Simulation summary

| Crystal | System | Theory | Remark | Result |
|---|---|---|---|---|
| bare W(110) | reaction WF6 → WF5* + F* at a full inhibitor layer of acetic acid (bound by AcOH → C2H3O2* + ½ H2; 7.4 per nm²), 1.48 nm² cell, gas at 10 Pa | transition-state theory on optB88-vdW//r²SCAN+rVV10 | not checked against measurements; from a constrained structure, not a true saddle; the inhibitors move aside, over an unknown barrier; the top may be a constrained point on the way into the layer; with estimated vibrations | log10 of the reverse rate constant in s⁻¹ (400 °C) -2.5 |
| amorphous HfO2 surface with an OH density of 6.7 nm⁻² | reaction [C6H6O3P]* + HfCl4 → Cl* + [C6H6O3P]HfCl3* at a full inhibitor layer of phenylphosphonic acid (bound by PhPO3H2 + OH* → PC6H5O3* + H* + H2O; 3.3 per nm²), 1.19 nm² cell, gas at 10 Pa | transition-state theory on rev-vdW-DF2//r²SCAN+rVV10 | not checked against measurements; from a constrained structure, not a true saddle; in the adsorbed product the ligand only bridges to the surface; one patch of a glass that a learned potential made; the top may be a constrained point on the way into the layer; the top of the way in, as none of the reaction's own was located; with estimated vibrations | log10 of the reverse rate constant in s⁻¹ (250 °C) 5.3 |
| clean (100)-oriented TiN surface | reaction [C4H7O]* + MoO2Cl2 → Cl* + [C4H7O]MoO2Cl* at a full inhibitor layer of butanal (bound by butanal → C4H7O* + ½ H2; 5.6 per nm²), 1.78 nm² cell, gas at 10 Pa | transition-state theory on optB88-vdW//r²SCAN+rVV10 | not checked against measurements; from a constrained structure, not a true saddle; the top may be a constrained point on the way into the layer; with estimated vibrations | log10 of the reverse rate constant in s⁻¹ (400 °C) -0.9; log10 of the reaction probability per collision (400 °C) -9.6 |